Calculated properties

monoclinic AlTeSe4 (#10) by r²SCAN+rVV10 => unscreened plasma energy of free electrons 2.91 eV, least unscreened plasma energy over polarisations 1.82 eV, lowest plasmon 18.90 eV, sunlight absorbed by an opaque piece 64 %, daylight through a 10 nm film 37 %, width of hyperbolic range 0.00 eV